First-principles data

Crystal; Case; Functional; Remark; Result
SiF2 on an otherwise clean Ir(111) surface; molecularly adsorbed at 0.98 per nm²; vdW-DF2; the same calculation in r2SCAN+rVV10 missed its lab check; binding energy to the surface (negative if bound) -2.27 eV
SiCl4 on Si-CH3-terminated α-cristobalite SiO2(101) (4.9 Si-CH3 per nm²); molecularly adsorbed at 0.61 per nm²; CCSD(T)-corrected RPA+rSE//r²SCAN+rVV10; not checked against measurements; binding energy to the surface (negative if bound) -0.27 eV
InMe2Cl adsorbed on hydroxylated α-Al2O3(0001), with 15.3 bridging OH per nm²; molecularly adsorbed at 0.73 per nm²; RPBE-D3//r²SCAN+rVV10; "not checked against measurements; counts from the monomer, though the vapour can be largely dimers"; binding energy to the surface (negative if bound) -1.43 eV
AlH3 on Al/Co-terminated CoAl(110); -; RPBE//rev-vdW-DF2; the same calculation in rev-vdW-DF2 missed its lab check; "ΔE_ads (negative for stable adsorption) -3.11 eV; formation energy from bulk Al and gaseous H2 -1.81 eV"
adsorbed H atom on the bare (111) surface of gold; areal density of adsorbates: 0.86 nm⁻²; RPBE; "the same calculation in r2SCAN+rVV10 missed its lab check; the real surface's reconstruction is left out"; "binding energy to the surface (negative if bound) -2.03 eV; ΔE_ads relative to ½ H2(g) 0.26 eV"
N2 on 1 ML H-capped Si(110) (one H atop each top Si); molecularly adsorbed at 0.80 per nm²; RPBE-D3//r²SCAN+rVV10; not checked against measurements; binding energy to the surface (negative if bound) -0.09 eV
C2H4 on Co/Si-terminated CoSi2(110); -; RPBE//rev-vdW-DF2; the same calculation in rev-vdW-DF2 missed its lab check; "ΔE_ads (negative for stable adsorption) -0.85 eV; formation energy w.r.t. CH4(g) + H2(g) 1.58 eV"
AlH3(NMe3) adsorbed on bare Mo(110); molecularly adsorbed at 0.89 per nm²; vdW-DF2; "the same calculation in r2SCAN+rVV10 missed its lab check; at best metastable, as a reacted form is lower in r2SCAN+rVV10"; binding energy to the surface (negative if bound) -2.41 eV
HNEtMe adsorbed on bare monoclinic ZrO2(-111); molecularly adsorbed at 0.75 per nm²; rev-vdW-DF2//r²SCAN+rVV10; -; binding energy to the surface (negative if bound) -1.41 eV
SiCl4 adsorbed on the hydroxylated bixbyite Y2O3 (111) surface (3.1 bridging OH nm⁻²); molecularly adsorbed at 0.52 per nm²; rev-vdW-DF2//r²SCAN+rVV10; "not checked against measurements; at best metastable, as a reacted form is lower in r2SCAN+rVV10"; binding energy to the surface (negative if bound) -1.80 eV
I/C54-TiSi2(111) (Si-terminated, 15.4 preadsorbed Si/nm²); supercell area of 1.36 nm²; optB88-vdW//rev-vdW-DF2; "the same calculation in rev-vdW-DF2 missed its lab check on clean surfaces; the surface itself rearranges; the layer rearranges into a lower form than its reference; the layer is metastable"; "ΔE_ads (negative for stable adsorption) -2.84 eV; ΔE_ads relative to the clean surface (positive = weaker adsorption) -0.40 eV"
acetylacetone (enol) adsorbed on amorphous HfO2 with 6.7 OH per nm²; coverage 0.84 per nm², intact; RPA+rSE@PBEsol//r²SCAN+rVV10; "not checked against measurements; one small patch, and a learned potential made the glass"; binding energy to the surface (negative if bound) -1.41 eV
atomic F adsorbed on bare anatase TiO2(001); areal density of adsorbates: 0.78 nm⁻²; rev-vdW-DF2//r²SCAN+rVV10; "not checked against measurements; the real surface's reconstruction is left out; a bond of the surface opens"; "binding energy to the surface (negative if bound) -3.05 eV; ΔE_ads relative to ½ F2(g) -1.87 eV"
GaMe3 adsorbed on a free monolayer of MoS2; molecularly adsorbed at 0.72 per nm²; rev-vdW-DF2//r²SCAN+rVV10; not checked against measurements; binding energy to the surface (negative if bound) -0.47 eV
HCl on Ru(0001) with one hcp-hollow O per four surface Ru atoms in a (2×2) arrangement; molecularly adsorbed at 0.99 per nm²; RPA@PBEsol//r²SCAN+rVV10; "not checked against measurements; at best metastable, as a reacted form is lower in r2SCAN+rVV10"; binding energy to the surface (negative if bound) -0.51 eV
GaMe3 adsorbed on amorphous Si3N4 with 4.3 NH2 and 4.3 NH per nm²; coverage 0.86 per nm², intact; RPBE-D3//r²SCAN+rVV10; "not checked against measurements; one small patch, and a learned potential made the glass; the surface is metastable, as it has a lower form"; binding energy to the surface (negative if bound) -1.10 eV
CH3(ads) on CH2CHCH2-precovered Rh(111) with a CH2CHCH2 areal density of 3.0 × 10^14 cm⁻²; supercell area of 1.01 nm²; rev-vdW-DF2; this method missed its lab check on clean surfaces; "ΔE_ads (negative for stable adsorption) -1.97 eV; ΔE_ads relative to the clean surface (positive = weaker adsorption) 0.16 eV"
RuO2 adsorbed on an aluminum-terminated RuAl(100) slab precovered with 20.5 oxygen atoms per nm²; supercell area of 1.07 nm²; r²SCAN+rVV10//rev-vdW-DF2; "the same calculation in rev-vdW-DF2 missed its lab check on clean surfaces; the surface itself rearranges; the layer rearranges into a higher form than its reference, and a lower one may exist; an adsorbed state may be short-lived; the layer has a lower arrangement that the search missed; may include a further rebuilding of the surface"; "ΔE_ads (negative for stable adsorption) -2.57 eV; ΔE_ads relative to the clean surface (positive = weaker adsorption) 4.23 eV"
pyridine adsorbed on hydroxylated wurtzite ZnO(0001), with 5.6 bridging OH per nm²; molecularly adsorbed at 0.92 per nm²; r²SCAN+rVV10 in VASP; "not checked against measurements; the slab has an unscreened polarization field; a bond of the surface opens"; binding energy to the surface (negative if bound) -0.88 eV
HCl on Al-terminated Al3Ti(110); -; optB88-vdW//rev-vdW-DF2; the same calculation in rev-vdW-DF2 missed its lab check; ΔE_ads (negative for stable adsorption) -0.27 eV
OH adsorbed on bare Si0.5Ge0.5(100), with buckled dimers (p(2×2)); coverage 0.82 per nm², intact; HSE06-D3//r²SCAN+rVV10; "the same calculation in r2SCAN+rVV10 missed its lab check; one random arrangement of the alloy"; binding energy to the surface (negative if bound) -4.26 eV
Si(nPr)Cl3 adsorbed on bare Cu2O(111); molecularly adsorbed at 0.81 per nm²; HSE06-D3//r²SCAN+rVV10; "not checked against measurements; at best metastable, as a reacted form is lower in r2SCAN+rVV10"; binding energy to the surface (negative if bound) -1.39 eV
EtCpH adsorbed on Al/Ir-terminated IrAl(110); EtCpH: 1-ethylcyclopentadiene; r²SCAN+rVV10//rev-vdW-DF2; the same calculation in rev-vdW-DF2 missed its lab check; "ΔE_ads (negative for stable adsorption) -2.45 eV; formation energy w.r.t. CH4(g) + H2(g) 5.57 eV"
H2O–NiSi(010) adsorption system (nickel/silicon surface termination, Miller indices in the b < a < c setting); -; RPBE//rev-vdW-DF2; the same calculation in rev-vdW-DF2 missed its lab check; ΔE_ads (negative for stable adsorption) -0.15 eV
Ta(NMe2)5 adsorbed on 4H-SiC(0001), with one H on each top Si atom; coverage 1.02 per nm², intact; RPBE-D3//r²SCAN+rVV10; not checked against measurements; binding energy to the surface (negative if bound) -0.71 eV
N2 adsorbed on Al/Sc-terminated Al3Sc(111); -; r²SCAN+rVV10//rev-vdW-DF2; the same calculation in rev-vdW-DF2 missed its lab check; "ΔE_ads (negative for stable adsorption) -0.94 eV; formation energy w.r.t. NH3(g) + H2(g) 1.05 eV"
SiF2I2 on Si-terminated NbSi2(10-12); -; RPBE//rev-vdW-DF2; the same calculation in rev-vdW-DF2 missed its lab check; "ΔE_ads (negative for stable adsorption) 0.30 eV; formation energy relative to HF(g), SiH4(g), HI(g) and H2(g) -3.07 eV"
NF3 on substrate-free monolayer h-BN; molecularly adsorbed at 0.74 per nm²; ωB97M-V//r²SCAN+rVV10; not checked against measurements; binding energy to the surface (negative if bound) -0.19 eV
H2 on O-terminated TiN(111), with a full O layer occupying the next N layer's sites; molecularly adsorbed at 1.08 per nm²; vdW-DF2; "not checked against measurements; an idealized termination"; binding energy to the surface (negative if bound) -0.06 eV
cyclo[CH(CH2CH3)CH2CH2CH2CH2]* on Ru/Si-terminated CsCl-type RuSi(110); -; rev-vdW-DF2; this method missed its lab check; "ΔE_ads (negative for stable adsorption) -0.76 eV; formation energy w.r.t. CH4(g) + H2(g) 3.88 eV"
H2O on Al-terminated Al3Ta(110); -; rev-vdW-DF2; this method missed its lab check; ΔE_ads (negative for stable adsorption) -0.55 eV
HCHO adsorbed on Al-terminated γ-TiAl(110); -; r²SCAN+rVV10//rev-vdW-DF2; "the same calculation in rev-vdW-DF2 missed its lab check; the slab's lower magnetic state isn't used"; "ΔE_ads (negative for stable adsorption) -2.27 eV; formation energy relative to CH4(g), H2O(g) and H2(g) 0.34 eV"